| Formula | Symmetry | Case | Theory | Remark | Result |
|---|---|---|---|---|---|
| TaB<sub>2</sub> | P6/mmm | C<sub>i</sub> defect, minimum-energy position, for CH<sub>4</sub> decomposing to dissolved C and free H<sub>2</sub> | PBEsol on rescaled r2SCAN geometries | not checked against measurements; the real crystal is probably full of vacancies, unlike this ideal one | dissolution energy neglecting zero-point vibrations 7.01 eV; energy of dissolution (r2SCAN ZPVE included) 6.50 eV |
| TaN | P-62m | Ca<sub>Ta</sub> defect, most favorable crystallographically distinct site | optB86b-vdW on r2SCAN geometries | not checked against measurements; may not be converged with the cell's size | Ca impurity formation energy, referenced to bulk Ca and bulk Ta 0.36 eV |
| RuSi | Pm-3m | Sb<sub>i</sub> defect | RPBE on r2SCAN geometries | not checked against measurements; it pushes an atom of Si off its site | solution energy of Sb relative to bulk Sb 8.40 eV |
| single Co interstitial in silicon-rich amorphous SiN:H with 13% H content | - | charge state -1, E<sub>F</sub> at midgap, averaged over the lowest-energy site of each cell | PBEsol on r2SCAN geometries | not checked against measurements; the glass is a bond-switching model; this method may prefer other sites | solution energy relative to bulk Co 1.06 eV; solution energy relative to a free Co atom -4.76 eV |
| single interstitial Pt atom in a-Si<sub>2</sub>N<sub>2</sub>O | - | charge state -1, E<sub>F</sub> at midgap, averaged over the lowest-energy site of each cell | HSE06 on r2SCAN geometries | not checked against measurements; a learned potential made the glass | solution energy relative to a free Pt atom -2.44 eV |
| Mo<sub>3</sub>Al | Pm-3n | Au<sub>Mo</sub> defect | optB86b-vdW on r2SCAN geometries | not checked against measurements | Au impurity formation energy, referenced to bulk Au and bulk Mo 1.73 eV |
| single interstitial Ru atom in a-La<sub>2</sub>Hf<sub>2</sub>O<sub>7</sub> | - | charge state +4, E<sub>F</sub> at midgap, averaged over the lowest-energy site of each cell | DD-PBE0 on r2SCAN geometries | not checked against measurements; a learned potential made the glass | solution energy relative to a free Ru atom -2.09 eV |
| RuTi | Pm-3m | carbon trapped by the titanium vacancy, 4 Ru and 1 Ti around C, counting Ti vacancy formation relative to pure Ti, C supplied by CH<sub>4</sub> with loss of H<sub>2</sub> | r2SCAN+rVV10 on rescaled r2SCAN geometries | not checked against measurements | dissolution energy neglecting zero-point vibrations 6.23 eV; energy of dissolution (r2SCAN ZPVE included) 5.64 eV |
| VN | P-6m2 | Ti<sub>i</sub> defect | r²SCAN | not checked against measurements; it pushes an atom of V off its site | solution energy of Ti relative to bulk Ti 8.90 eV |
| amorphous phase of ZnSnO<sub>3</sub> | - | one H2O molecule, at the minimum-energy site of one simulation cell, centre 2.42 Å from the closest atom of the guest-free glass, closest contact H···O = 1.71 Å | rev-vdW-DF2 on r2SCAN+rVV10 geometries | not checked against measurements; a learned potential made the glass; for the intact gas, which may also react with the glass; the energy may include a settling of the glass; a lower site may be missing | incorporation energy relative to the isolated gas species (negative if bound) -0.43 eV |
| single interstitial Co atom in a-ZnSnO<sub>3</sub> | - | charge state +3, E<sub>F</sub> at midgap, averaged over the lowest-energy site of each cell | r²SCAN | not checked against measurements; a learned potential made the glass | solution energy relative to bulk Co -1.61 eV; solution energy relative to a free Co atom -6.23 eV |
| CuAl<sub>2</sub> | I4/mcm | Cd<sub>Cu</sub> defect | r²SCAN | not checked against measurements | Cd impurity formation energy, referenced to bulk Cd and bulk Cu 1.86 eV |
| single interstitial Ga atom in a-Ru<sub>70</sub>Ta<sub>30</sub> | - | relaxation started from the biggest holes in the network, averaged over sites | r²SCAN | not checked against measurements; a learned potential made the glass | solution energy relative to bulk Ga -0.49 eV |
| single interstitial Ta atom in a-Si<sub>3</sub>N<sub>4</sub> | - | charge state +1, E<sub>F</sub> at midgap, averaged over the lowest-energy site of each cell | PBEsol on r2SCAN geometries | not checked against measurements; a learned potential made the glass; the guest binds to a flaw of the glass in some cells | solution energy relative to bulk Ta 1.09 eV; solution energy relative to a free Ta atom -7.84 eV |
| NbC | Fm-3m | Bi on Nb's site | optB86b-vdW on r2SCAN geometries | not checked against measurements | Bi impurity formation energy, referenced to bulk Bi and bulk Nb 7.38 eV |
| TiC | Fm-3m | phosphorus trapped by the titanium vacancy, P with 4 C neighbours, host C displaced off lattice sites, vacancy formation included, P from P2 gas, removed Ti referenced to the pure element | PBEsol on rescaled r2SCAN geometries | not checked against measurements | dissolution energy neglecting zero-point vibrations 3.51 eV; energy of dissolution (r2SCAN ZPVE included) 3.57 eV |